First-principles data

At the DFT (r2SCAN) level, amorphous silicon barium oxynitride (Ba/(Si+Ba) = 0.07, N/(N+O) = 0.77) (remark: a learned potential made the glass) shows a static relative permittivity of 8.39.
According to DFT (r2SCAN), amorphous Zr0.53Ta0.47O2.23 (remark: a learned potential made the glass) has a static relative permittivity of 22.2.